DFT results

When a (111)-oriented surface of Li2CuAlO4 (#10) is calculated with DFT-r2SCAN (remark: on (111), next to Al and O), the dissociative adsorption barrier of gas-phase H2 (r2SCAN) is 1.03 eV, the r²SCAN transition state energy for dissociative chemisorption of H2 is 1.03 eV and the DFT-r2SCAN energy of side-by-side H2 dissociation products is 0.92 eV. When a (110)-oriented surface of Ag2CdGeTe4 (#82) is calculated with DFT-r2SCAN (remark: on (110), next to Cd and Te), the dissociative adsorption barrier of gas-phase H2 (r2SCAN) is 0.904 eV and the r²SCAN transition state energy for dissociative chemisorption of H2 is 0.90 eV. When a (010)-oriented surface of CsGdSiS4 (#19) is calculated with DFT-r2SCAN (remark: on (010), next to Gd and S), the dissociative adsorption barrier of gas-phase H2 (r2SCAN) is 1.377 eV, the energy barrier for H2 dissociation from the molecularly adsorbed state (r²SCAN) is 1.44 eV, the r²SCAN transition state energy for dissociative chemisorption of H2 is 1.38 eV and the DFT-r2SCAN energy of side-by-side H2 dissociation products is 1.35 eV. When a (110)-oriented surface of CuIn3P2Te2 (#115) is calculated with DFT-r2SCAN (remark: on (110), next to In), the dissociative adsorption barrier of gas-phase H2 (r2SCAN) is 0.98 eV, the r²SCAN transition state energy for dissociative chemisorption of H2 is 0.98 eV and the DFT-r2SCAN energy of side-by-side H2 dissociation products is -0.06 eV.